crystal; space group; system; functional; remark; result; lab value
GaAl2AsSb2; Imm2; at a pressure of 4.5 GPa; HSE06@PBE; -; calculated direct band gap 1.457 eV; -
Li2TaNbO6; R3; -; SevenNet-l3i5 (machine-learned potential); -; cell volume per atom 11.0 Å³/atom; -
Fe5Pt2Ni3; P4/mmm; under biaxial strain of -0.5% in the (001) plane; DFT-PBEsol; -; net magnetic moment μ 1.59 Bohr magnetons per atom; -
Ni; -; -; rev-vdW-DF2; -; net magnetic moment μ 0.64 Bohr magnetons per atom; saturation moment per atom 0.6 μB (fcc)
CuPbO2; -; 2D form; SevenNet-0 (machine-learned potential); -; formation energy -0.77 eV/atom; -
ZrSnSe4; -; sheet, on the lattice of ZrSnS4; DFT-PBE; -; E_vac − EF 5.60 eV; -
WMoSe2Te2; P3m1; uniaxially strained by -0.8% along [1-100]; PBE+D3(BJ); -; "a-axis lattice constant 3.368 Å; lattice parameter c 13.28 Å; mass density 8.783 g/cm3; nearest-neighbor distance averaged over all atoms 2.594 Å; minimum distance from Te to its nearest neighbors 2.703 Å; first-shell Te bond distance (max.) 2.716 Å"; -
PbFe2O4; Ama2; -; MS2; not the ground state; net magnetic moment μ 1.43 Bohr magnetons per atom; -
CuZr; Cm; uniaxially strained by +2.4% along [100]; DFT-r2SCAN; -; DOS near EF (about ±0.2 eV) 0.891 states/eV per atom; -
Co2PtPdSi2; P-4m2; uniaxially strained by +1.5% along [001]; DFT-PBE; -; "a-axis lattice constant 3.889 Å; lattice parameter c 5.541 Å; mass density 9.424 g/cm3; nearest-neighbor distance averaged over all atoms 2.357 Å; minimum distance from Pd to its nearest neighbors 2.496 Å; first-shell Pd bond distance (max.) 2.771 Å"; -
ordered W0.25Mo0.75O3; Pm; -; DFT-PBE; -; me* 0.87 m₀; -
HfSiO4; Cmmm; -; DFT-PBE; -; calculated direct band gap 1.938 eV; -